First-principles data

At the HSE06 level, Zr3TiSe8 [P-43m] shows a V/N of 23.1 Å³ per atom.

According to PET-MAD-S 1.6 (machine-learned potential), MgPd5Cu2 [I4/mmm] has a formation energy of -0.30 eV per atom.

According to Stillinger-Weber (force field), Cd2Hg2SSe3 [R3m] has a V/N of 27.2 Å³ per atom.

According to r2SCAN, Mg3NbO4 [Cmmm] has a density of states within about 0.4 eV of the Fermi energy of 0.307 states/eV per atom, a Hill shear modulus of 117.6 GPa, a Young's modulus E in the Hill approximation of 291.6 GPa, a νH of 0.239, a vL (polycrystal) of 8.397 km s⁻¹ and an aggregate shear-wave velocity VS of 4.917 km s⁻¹.